Simulation summary

Si substituting for Al at the Σ5 (310)[001] symmetric tilt grain boundary in RuAl with the CsCl structure, one solute atom per 0.84 nm²; DFT-PBEsol (remark: not checked against measurements); min E_seg vs. substitutional solute in bulk RuAl (E_seg < 0: segregation favored) -0.27 eV